At the r2SCAN+U level, BaY2CoO5 [Pnma] shows a net magnetization of 0.0 μB per atom. At the r2SCAN+U level, Sr3Cu3(PO4)4 [P2_1/c] shows a net magnetization of 0.0 μB per atom. At the r2SCAN+rVV10 level, Ni2CoS6 [C2/m] shows a net magnetization of 0.0 μB per atom. At the r²SCAN level, Ti6SnBi [Pm-3] shows a net magnetization of 0.8 μB per atom. At the r²SCAN level, Ti6MnP2 [P-62m] shows a net magnetization of 0.4 μB per atom. According to r²SCAN, YCoNi [P-6m2] has a net magnetization of 0.0 μB per atom. At the r2SCAN+rVV10 level, Tl3Ce3HfS8 [R-3m] shows a net magnetization of 0.0 μB per atom. According to r²SCAN, Mn3FeNi12 [P4/mmm] has a net magnetization of 1.4 μB per atom. According to r2SCAN+rVV10, C22H24Eu2O16 [P-1] has a net magnetization of 0.1 μB per atom. At the r²SCAN level, CoRhAs [P4/nmm] shows a net magnetization of 0.0 μB per atom. According to r2SCAN+U, BaCu2Ge3O9·H2O [Cmcm] has a net magnetization of 0.1 μB per atom. According to r²SCAN, CrMn2Zn [Fm-3m] has a net magnetization of 1.0 μB per atom. According to r2SCAN+U+rVV10, BiMn2I8 [C2/m] has a net magnetization of 0.0 μB per atom. At the r2SCAN+U+rVV10 level, Ni(HSeO3)2·4H2O [C2/c] shows a net magnetization of 0.0 μB per atom. According to r²SCAN, FeRuP [P4/nmm] has a net magnetization of 0.0 μB per atom. At the r2SCAN+U level, NaHgNpBr6 [P312] shows a net magnetization of 0.0 μB per atom. At the r²SCAN level, TaNb2Mn [P4/mmm] shows a net magnetization of 0.0 μB per atom. According to r²SCAN, LiAgPuF6 [P-31c] has a net magnetization of 0.4 μB per atom. At the r²SCAN level, Hf5Fe4Rh [P4/mmm] shows a net magnetization of 0.0 μB per atom. According to r2SCAN+rVV10, LiTc2Br8 [P1] has a net magnetization of 0.0 μB per atom. According to r2SCAN+U, K3Mn(AsO4)2 [C2/m] has a net magnetization of 0.0 μB per atom. According to r²SCAN, CsOsNbO6 [Imma] has a net magnetization of 0.2 μB per atom. According to r²SCAN, Ba3HfIr2O9 [P6_3/mmc] has a net magnetization of 0.0 μB per atom. According to r2SCAN+U, LaTi4(PO4)6 [P1] has a net magnetization of 0.0 μB per atom. According to r2SCAN+U+rVV10, TlAgMoCl6 [P2_1] has a net magnetization of 0.2 μB per atom. According to r²SCAN, Co5As2 [P6_3cm] has a net magnetization of 0.8 μB per atom. According to r2SCAN+rVV10, La6CN2 [C2/m] has a net magnetization of 0.1 μB per atom. At the r2SCAN+U level, Li2FeSiO4 [P21/c] shows a net magnetization of 0.0 μB per atom. According to r²SCAN, Fe2Co [C2/m] has a net magnetization of 2.4 μB per atom. At the r²SCAN level, Nb2V2W3 [C2/m] shows a net magnetization of 0.1 μB per atom. At the r²SCAN level, TiNbFeCo [F-43m] shows a net magnetization of 0.5 μB per atom. According to r²SCAN, CuPtF6 [P-1] has a net magnetization of 0.1 μB per atom.